N3≡Ga• dangling bond near the SiO2/Al0.25Ga0.75N polar-face interfaces, 0.6 Å into the Al0.25Ga0.75N from interface 1, the metal face, (0001), of Al0.25Ga0.75N against SiO2, total charge 0, reaction: among the atoms of Ga-Cl + H2O, a step that breaks Al-Cl and forms Al-O
functional: HISS + transition-state theory with a kT/h prefactor
remark: one path at one site in one model; a more direct path may be much lower; not checked against measurements
log10 of the reverse rate per second (at 125 °C): -11.4
log10 of the reverse rate per second (at 400 °C): -1.2